DFT results

At the r2SCAN+rVV10 level, the etch step (*Si)Si(OH)3 + H2O(g) + NH3(g) → *SiH + NH3(g) + Si(OH)4(g) (H2O breaking the last Si-Si back bond, with NH3 as the proton's relay; once the site has reacted with 2 H2O) on Si(111), with one H on each top Si atom (1.15 nm² cell) (remark: may include the relief of strain in an etched pit) shows a zero-point correction ΔE_ZPE to the energy of reaction from isolated reactants to isolated products of 0.00 eV. According to r2SCAN+rVV10, the reaction SiH2* → SiH* + H* (decomposition of an adsorbed fragment; the group's H moves to a surface Si atom that is two bonds from its site) bridging the two atoms of one dimer (Si and Si) on otherwise clean Si(001)-2×1 in which one Ge atom sits in the nearest like top site that has no bond to the site (2.36 nm² cell) (remark: the path was followed in a higher electronic state) has a change in zero-point energy on reaction of -0.02 eV.